Calculations on the reaction [C2H5O]* + Ru(EtCp)2 → EtCp* + [C2H5O]Ru(EtCp) (Ru(EtCp)2 = bis(ethylcyclopentadienyl)ruthenium) at a full inhibitor layer of ethanol (bound by EtOH + OH* → C2H5O* + H2O; 5.9 per nm²), less one molecule per cell, on amorphous HfO2 surface bearing 6.7 OH groups per nm² (1.19 nm² cell, gas at 10 Pa) with transition-state theory on rev-vdW-DF2//r2SCAN+rVV10 (remark: not checked against measurements; from a constrained structure, not a true saddle; one patch of a glass that a learned potential made; with estimated vibrations) yield a log10 of the first-order rate constant for reaction of the adsorbed species, in s⁻¹, at 250 °C of -40.4.

Calculations on the reaction Mo(CO)6 → Mo(CO)5* + CO at a full inhibitor layer of benzotriazole (bound by benzotriazole + OH* → C6H4N3* + H2O; 3.6 per nm²) on amorphous Al2O3 with 7.2 OH per nm² (1.11 nm² cell, gas at 10 Pa) with transition-state theory on optB88-vdW//r2SCAN+rVV10 (remark: not checked against measurements; from a constrained structure, not a true saddle; one patch of a glass that a learned potential made; the slab has a lower form; with estimated vibrations) yield a log10 of the first-order rate constant for reaction of the adsorbed species, in s⁻¹, at 250 °C of -46.5.